Simulation summary

r2SCAN run on a-GaZnO (Ga:Zn = 1:2), O atom (bonded to 2 Ga and 2 Zn; 3.99 Å from the defect) at interstitial H (charge +1; as a hydroxyl; nearest metals Zn at 2.4 Å, Zn at 2.5 Å, Ga at 2.6 Å, Zn at 2.7 Å and Ga at 3.4 Å) (remark: such values missed their lab check; a learned potential made the glass; includes a lasting rearrangement of the glass) finished: ¹⁷O quadrupole coupling C_Q (eQV_zz/h) = -2.74 MHz, quadrupolar asymmetry = 0.83
HSE06 on r²SCAN geometries run on amorphous oxide with a metal composition of In:Ga:Zn = 4:1:1, O atom (bonded to 1 In, 1 Ga and 1 Zn; 3.16 Å from the defect) at an O vacancy holding one H (charge -1; as H on metal; the missing O was bonded to 2 In, 1 Ga and 1 Zn; nearest metals In at 1.7 Å, Ga at 1.8 Å, Zn at 2.3 Å, In at 2.5 Å and Zn at 3.8 Å) (remark: such values missed their lab check; a learned potential made the glass; metals trap two of the electrons, and in HSE06 such forms are almost never as stable as charge +1) finished: ¹⁷O quadrupole coupling C_Q (eQV_zz/h) = 5.91 MHz
LAK on r²SCAN geometries run on amorphous oxide with a metal composition of In:Ga:Zn = 1:4:1, O atom (bonded to 1 In, 1 Ga and 1 Zn at 1.86 to 2.20 Å), pristine, quenched model 3 (remark: such values missed their lab check; a learned potential made the glass; the sign means little, as η is near 1) finished: ¹⁷O quadrupole coupling C_Q (eQV_zz/h) = 4.74 MHz
LAK on r²SCAN geometries run on amorphous In-Ga-Zn oxide (In:Ga:Zn = 2:1:3), O atom (bonded to 2 In and 2 Zn at 1.97 to 2.28 Å), defect-free, quenched sample 6 (remark: such values missed their lab check; a learned potential made the glass) finished: ¹⁷O quadrupole coupling C_Q (eQV_zz/h) = 2.48 MHz
HSE06 on r²SCAN geometries run on amorphous InGaZnO4 generated with a cooling rate of 3 K/ps, O atom (bonded to 2 In, 1 Ga and 1 Zn; 3.98 Å from the defect) at interstitial H (charge +1; as a hydroxyl; nearest metals Ga at 2.3 Å, Ga at 2.6 Å, In at 2.8 Å, Zn at 2.9 Å and In at 3.0 Å) (remark: such values missed their lab check; a learned potential made the glass; includes a lasting rearrangement of the glass) finished: ¹⁷O quadrupole coupling C_Q (eQV_zz/h) = 3.77 MHz
LAK on r²SCAN geometries run on a-GaZnO (Ga:Zn = 5:1), O atom (bonded to 3 Ga at 1.86 to 2.06 Å), pristine, quenched model 4 (remark: such values missed their lab check; a learned potential made the glass) finished: ¹⁷O quadrupole coupling C_Q (eQV_zz/h) = 4.83 MHz
LAK on r²SCAN geometries run on amorphous In2O3, O atom (bonded to 4 In; 2.91 Å from the defect) at an O vacancy holding two H (charge +2; as one H on metal and a hydroxyl; the missing O was bonded to 3 In; nearest metals In at 2.2 Å, In at 2.3 Å, In at 2.4 Å, In at 3.2 Å and In at 3.2 Å) (remark: such values missed their lab check; a learned potential made the glass) finished: ¹⁷O quadrupole coupling C_Q (eQV_zz/h) = -1.00 MHz
r2SCAN run on a-InGaO (In:Ga = 1:5), O atom (bonded to 2 In and 1 Ga; 3.09 Å from the defect) at interstitial H (charge -1; as a hydroxyl; nearest metals Ga at 2.5 Å, In at 2.7 Å, Ga at 2.7 Å, Ga at 2.9 Å and Ga at 2.9 Å) (remark: such values missed their lab check; a learned potential made the glass; metals trap two of the electrons, and in HSE06 such forms are almost never as stable as charge +1) finished: ¹⁷O quadrupole coupling C_Q (eQV_zz/h) = 5.91 MHz, quadrupolar asymmetry = 0.83
HSE06 on r²SCAN geometries run on amorphous In-Zn oxide (In:Zn = 1:3), O atom (bonded to 1 In and 3 Zn; 3.92 Å from the defect) at interstitial H (charge +1; as a hydroxyl; nearest metals Zn at 2.3 Å, Zn at 2.5 Å, Zn at 2.5 Å, Zn at 2.5 Å and In at 2.6 Å) (remark: such values missed their lab check; a learned potential made the glass) finished: ¹⁷O quadrupole coupling C_Q (eQV_zz/h) = -2.88 MHz
r²SCAN with semicore states run on amorphous In-Ga-Zn oxide (In:Ga:Zn = 3:2:1), O atom (bonded to 1 In, 1 Ga and 1 Zn at 1.82 to 2.10 Å), defect-free, quenched sample 7 (remark: such values missed their lab check; a learned potential made the glass) finished: ¹⁷O quadrupole coupling C_Q (eQV_zz/h) = 4.65 MHz
r2SCAN run on a-InGaO (In:Ga = 2:1), O atom (bonded to 2 In and 2 Ga; to 2 In and 1 Ga without the defect; 3.62 Å from the defect) at interstitial H (charge +1; as a hydroxyl; nearest metals Ga at 2.4 Å, In at 2.6 Å, Ga at 2.9 Å, In at 2.9 Å and In at 3.1 Å) (remark: such values missed their lab check; a learned potential made the glass) finished: ¹⁷O quadrupole coupling C_Q (eQV_zz/h) = -3.63 MHz, quadrupolar asymmetry = 0.64
LAK on r²SCAN geometries run on amorphous oxide with a metal composition of In:Ga:Zn = 2:3:1, O atom (bonded to 1 Ga and 2 Zn; 1.84 Å from the defect) at interstitial H (charge -1; as a hydroxyl; nearest metals Ga at 2.3 Å, In at 2.8 Å, In at 2.8 Å, In at 2.9 Å and Ga at 2.9 Å) (remark: such values missed their lab check; a learned potential made the glass; metals trap two of the electrons, and in HSE06 such forms are almost never as stable as charge +1; includes a lasting rearrangement of the glass) finished: ¹⁷O quadrupole coupling C_Q (eQV_zz/h) = 4.64 MHz
HSE06 on r²SCAN geometries run on a-GaZnO (Ga:Zn = 2:1), O atom (bonded to 3 Ga; 3.33 Å from the defect) at an O vacancy (charge +2; the missing O was bonded to 2 Ga and 2 Zn; nearest metals Ga at 2.1 Å, Zn at 2.2 Å, Ga at 2.4 Å, Ga at 3.5 Å and Zn at 3.5 Å) (remark: such values missed their lab check; a learned potential made the glass; includes a lasting rearrangement of the glass) finished: ¹⁷O quadrupole coupling C_Q (eQV_zz/h) = 6.00 MHz
r²SCAN with semicore states run on a-InGaO (In:Ga = 3:1), O atom (bonded to 2 In and 1 Ga at 1.81 to 2.13 Å), pristine, quenched model 6 (remark: such values missed their lab check; a learned potential made the glass) finished: ¹⁷O quadrupole coupling C_Q (eQV_zz/h) = 5.34 MHz
r2SCAN run on amorphous Ga-Zn oxide (Ga:Zn = 1:1), O atom (bonded to 2 Ga and 1 Zn; 3.21 Å from the defect) at an O vacancy with one H 3.9 Å away (charge -1; as H on metal; the missing O was bonded to 3 Ga; the metals nearest to the vacant site are Ga at 1.3 Å, Ga at 1.5 Å, Zn at 1.8 Å, Zn at 3.2 Å and Zn at 3.3 Å) (remark: such values missed their lab check; a learned potential made the glass; metals trap two of the electrons) finished: ¹⁷O quadrupole coupling C_Q (eQV_zz/h) = 5.77 MHz, quadrupolar asymmetry = 0.52
r2SCAN run on a-InZnO (In:Zn = 1:1), O atom (bonded to 2 In and 2 Zn; 2.50 Å from the defect) at an O vacancy holding two H (charge 0; as two H on metals; the missing O was bonded to 3 In and 1 Zn; nearest metals Zn at 1.9 Å, In at 2.1 Å, In at 2.2 Å, In at 2.8 Å and In at 3.0 Å) (remark: such values missed their lab check; a learned potential made the glass; the sign means little, as η is near 1) finished: ¹⁷O quadrupole coupling C_Q (eQV_zz/h) = 2.08 MHz, quadrupolar asymmetry = 0.93
r2SCAN run on amorphous oxide with a metal composition of In:Ga:Zn = 5:1:3, O atom (bonded to 3 In and 1 Zn; 3.72 Å from the defect) at interstitial H (charge +1; as a hydroxyl; nearest metals Ga at 2.5 Å, In at 2.6 Å, In at 2.6 Å, In at 2.9 Å and In at 3.1 Å) (remark: such values missed their lab check; a learned potential made the glass) finished: ¹⁷O quadrupole coupling C_Q (eQV_zz/h) = 1.74 MHz, quadrupolar asymmetry = 0.88
HSE06 on r²SCAN geometries run on a-InZnO (In:Zn = 1:5), O atom (bonded to 2 In and 2 Zn; 3.94 Å from the defect) at interstitial H (charge +1; as a hydroxyl; nearest metals Zn at 2.3 Å, Zn at 2.4 Å, In at 2.5 Å, In at 2.7 Å and Zn at 2.9 Å) (remark: such values missed their lab check; a learned potential made the glass) finished: ¹⁷O quadrupole coupling C_Q (eQV_zz/h) = 2.48 MHz
r2SCAN run on amorphous In-Zn oxide (In:Zn = 2:1), O atom (neighbours In at 2.00 Å (which has 4 O), In at 2.12 Å (6 O), In at 2.16 Å (6 O); 2.0 Å from the defect) at an O vacancy (charge +2; the missing O was bonded to 3 In and 1 Zn; nearest metals In at 2.0 Å, Zn at 2.4 Å, In at 2.5 Å, In at 2.6 Å and Zn at 3.2 Å) (remark: such values missed their lab check; a learned potential made the glass) finished: ¹⁷O quadrupole coupling C_Q (eQV_zz/h) = 5.38 MHz, quadrupolar asymmetry = 0.85
HSE06 on r²SCAN geometries run on amorphous In-Zn oxide (In:Zn = 1:2), O atom (bonded to 1 In and 2 Zn; to 2 In and 2 Zn without the defect; 3.21 Å from the defect) at interstitial H (charge -1; as H on metal; nearest metals Zn at 1.6 Å, Zn at 1.9 Å, In at 2.2 Å, Zn at 3.0 Å and In at 3.4 Å) (remark: such values missed their lab check; a learned potential made the glass; usually not the lowest form at this charge) finished: ¹⁷O quadrupole coupling C_Q (eQV_zz/h) = 4.55 MHz
LAK on r²SCAN geometries run on a-InGaO (In:Ga = 1:1), O atom (bonded to 1 In and 2 Ga; 3.58 Å from the defect) at an O vacancy with one H 2.1 Å away (charge -1; as H on metal; the missing O was bonded to 2 In and 1 Ga; the metals nearest to the vacant site are Ga at 1.6 Å, In at 2.0 Å, In at 2.2 Å, In at 3.7 Å and Ga at 3.7 Å) (remark: such values missed their lab check; a learned potential made the glass; it may ionize in a larger cell; metals trap two of the electrons, and in HSE06 such forms are almost never as stable as charge +1) finished: ¹⁷O quadrupole coupling C_Q (eQV_zz/h) = 4.74 MHz
LAK on r²SCAN geometries run on a-InGaO (In:Ga = 1:2), O atom (bonded to 2 In and 1 Ga; 3.53 Å from the defect) at interstitial H (charge -1; as H on metal; nearest metals Ga at 1.6 Å, Ga at 1.8 Å, Ga at 2.9 Å, Ga at 3.1 Å and In at 3.2 Å) (remark: such values missed their lab check; a learned potential made the glass; usually not the lowest form at this charge; includes a lasting rearrangement of the glass) finished: ¹⁷O quadrupole coupling C_Q (eQV_zz/h) = 4.50 MHz
LAK on r²SCAN geometries run on amorphous In-Zn oxide (In:Zn = 5:1), O atom (bonded to 4 In at 2.12 to 2.30 Å), defect-free, quenched sample 7 (remark: such values missed their lab check; a learned potential made the glass) finished: ¹⁷O quadrupole coupling C_Q (eQV_zz/h) = -2.15 MHz
r2SCAN run on amorphous oxide with a metal composition of In:Ga:Zn = 2:1:2, O atom (bonded to 3 In; 3.53 Å from the defect) at an O vacancy (charge 0; the missing O was bonded to 2 In, 1 Ga and 1 Zn; nearest metals Zn at 1.5 Å, Ga at 1.6 Å, In at 2.7 Å, In at 2.7 Å and Zn at 3.2 Å) (remark: such values missed their lab check; a learned potential made the glass) finished: ¹⁷O quadrupole coupling C_Q (eQV_zz/h) = 3.95 MHz, quadrupolar asymmetry = 0.24
LAK on r²SCAN geometries run on amorphous oxide with a metal composition of In:Ga:Zn = 1:3:6, O atom (bonded to 4 Zn; 2.89 Å from the defect) at an O vacancy with one H 3.6 Å away (charge -1; as H on metal; the missing O was bonded to 4 Zn; the metals nearest to the vacant site are Zn at 1.6 Å, In at 1.6 Å, Zn at 1.9 Å, Zn at 3.3 Å and Zn at 3.5 Å) (remark: such values missed their lab check; a learned potential made the glass; metals trap two of the electrons, and in HSE06 such forms are almost never as stable as charge +1) finished: ¹⁷O quadrupole coupling C_Q (eQV_zz/h) = 2.05 MHz
r2SCAN run on amorphous In-Ga-Zn oxide (In:Ga:Zn = 1:2:1), O atom (bonded to 1 In, 1 Ga and 1 Zn; 3.55 Å from the defect) at an O vacancy holding two H (charge +2; as one H on metal and a hydroxyl; the missing O was bonded to 2 Ga and 1 Zn; nearest metals Ga at 1.6 Å, Zn at 2.7 Å, Ga at 2.8 Å, Ga at 2.8 Å and Ga at 3.1 Å) (remark: such values missed their lab check; a learned potential made the glass) finished: ¹⁷O quadrupole coupling C_Q (eQV_zz/h) = -3.52 MHz, quadrupolar asymmetry = 0.78
HSE06 on r²SCAN geometries run on amorphous oxide with a metal composition of In:Ga:Zn = 1:1:4, O atom (bonded to 1 In, 1 Ga and 1 Zn; 3.11 Å from the defect) at interstitial H (charge -1; as H on metal; nearest metals Zn at 1.6 Å, Zn at 1.7 Å, Ga at 3.0 Å, Ga at 3.1 Å and Zn at 3.6 Å) (remark: such values missed their lab check; a learned potential made the glass; usually not the lowest form at this charge) finished: ¹⁷O quadrupole coupling C_Q (eQV_zz/h) = 5.91 MHz
r2SCAN run on amorphous In-Ga-Zn oxide (In:Ga:Zn = 3:1:1), O atom (bonded to 1 In and 2 Ga; 2.95 Å from the defect) at an O vacancy (charge 0; the missing O was bonded to 2 In and 1 Ga; nearest metals In at 1.4 Å, Ga at 1.8 Å, In at 2.9 Å, In at 3.3 Å and Zn at 3.5 Å) (remark: such values missed their lab check; a learned potential made the glass; includes a lasting rearrangement of the glass; the sign means little, as η is near 1) finished: ¹⁷O quadrupole coupling C_Q (eQV_zz/h) = -2.92 MHz, quadrupolar asymmetry = 0.92
HSE06 on r²SCAN geometries run on amorphous oxide with a metal composition of In:Ga:Zn = 2:1:1, O atom (bonded to 1 In and 3 Zn; 2.50 Å from the defect) at an O vacancy holding one H (charge -1; as H on metal; the missing O was bonded to 1 In, 1 Ga and 1 Zn; nearest metals Zn at 1.5 Å, Ga at 1.8 Å, In at 2.0 Å, Ga at 2.7 Å and Zn at 3.5 Å) (remark: such values missed their lab check; a learned potential made the glass; the structure isn't a minimum in HSE06; it may ionize in a larger cell; metals trap two of the electrons, and in HSE06 such forms are almost never as stable as charge +1) finished: ¹⁷O quadrupole coupling C_Q (eQV_zz/h) = -2.61 MHz
HSE06 on r²SCAN geometries run on amorphous oxide with a metal composition of In:Ga:Zn = 10:1:1, O atom (bonded to 3 In and 1 Zn; 2.72 Å from the defect) at an O vacancy (charge +2; the missing O was bonded to 2 In and 1 Zn; nearest metals Zn at 1.7 Å, In at 2.5 Å, In at 2.6 Å, In at 3.4 Å and In at 3.5 Å) (remark: such values missed their lab check; a learned potential made the glass) finished: ¹⁷O quadrupole coupling C_Q (eQV_zz/h) = -3.79 MHz
LAK on r²SCAN geometries run on amorphous Ga2O3, O atom (bonded to 3 Ga at 1.85 to 2.04 Å), defect-free, quenched sample 8 (remark: such values missed their lab check; a learned potential made the glass) finished: ¹⁷O quadrupole coupling C_Q (eQV_zz/h) = 5.18 MHz